Crystal & Case & Method & Cu-O bond distance to the departing ligand in the reactant complex [angstrom] & Total Wiberg-Mayer bond order to the dissociating ligand & Reciprocal of the compliance constant of the bond that breaks [N/m] & sum of Bader atomic charges over the leaving ligand in the reactant [e] & Electronic dissociation energy to unrelaxed fragments [kJ/mol] \\
\hline
gas-phase reaction Cu(hfac)2(OMe2) → Cu(hfac)2 + Me2O & hfac: hexafluoroacetylacetonato & PBE0-D3(BJ) & 2.321 & 0.07 & 31 & 0.04 & 59 \\
gas-phase reaction Cu(hfac)2(OH2) → Cu(hfac)2 + H2O & hfac: hexafluoroacetylacetonato & PBE0-D3(BJ) & 2.363 & 0.08 & 24 & 0.03 & 42 \\